DFT results

NaBaCoH6 in F-43m by DFT-r2SCAN => calculated VBM–CBM gap 2.44 eV
spiroffite-type Co2Te3O8 by DFT-HSE06 => calculated VBM–CBM gap 4.25 eV
In2Se2S in R3m by DFT-HSE06 => calculated VBM–CBM gap 1.58 eV
LiV2N3 in C2/m by DFT-r2SCAN => calculated VBM–CBM gap 0.00 eV